ScZrZn2 (Cmcm, No. 63) was studied in PET-OMAD-S (machine-learned potential), where its lowest zone-center optical phonon frequency (negative if imaginary) equals 61.70 cm^-1.

Within SevenNet-l3i5 (machine-learned potential), ScAu2Zn2Ga (P-3m1, No. 164) is found to have a lowest zone-center optical phonon frequency (negative if imaginary) of 37.89 cm^-1.

Ti4Ru (R-3m, No. 166) was studied in DFT (PBEsol), where its lowest zone-center optical phonon frequency (negative if imaginary) equals 163.0 cm^-1.

Within DFT (PBEsol), Ba3LaO4 (Pmn2_1, No. 31) is found to have a lowest zone-center optical phonon frequency (negative if imaginary) of 47.71 cm^-1.

MgLaRhSi2 (I-4m2, No. 119) was studied in DFT (PBEsol), where its lowest zone-center optical phonon frequency (negative if imaginary) equals 126.5 cm^-1.

Within PET-OMat-S (machine-learned potential), Mn3Co2 (C2/c, No. 15) is found to have a lowest zone-center optical phonon frequency (negative if imaginary) of 137.5 cm^-1.

Zn2ZrF8 (C2/m) was studied in DFT (PBEsol), where its lowest zone-center optical phonon frequency (negative if imaginary) equals 76.64 cm^-1, its mean high-frequency relative permittivity equals 2.541 and its zero-frequency electronic refractive index (directional average) equals 1.594.

ScTi2Fe3 (P4/mmm, No. 123) was studied in DFT (PBEsol), where its lowest zone-center optical phonon frequency (negative if imaginary) equals 112.9 cm^-1.

Within MACE-MPA-0+D3(BJ) (machine-learned potential), CdZn4Se4Te (Imm2, No. 44) is found to have a lowest zone-center optical phonon frequency (negative if imaginary) of 24.71 cm^-1.

Mg2Si3O8 (C2/m, No. 12) was studied in DFT (PBEsol), where its lowest zone-center optical phonon frequency (negative if imaginary) equals 260.2 cm^-1.

IrRh2NiAl4 (R-3m, No. 166) was studied in DFT (PBEsol), where its lowest zone-center optical phonon frequency (negative if imaginary) equals 126.0 cm^-1.

Within r2SCAN meta-GGA, BaRu2BP (I4mm) is found to have a lowest zone-center optical phonon frequency (negative if imaginary) of 77.90 cm^-1.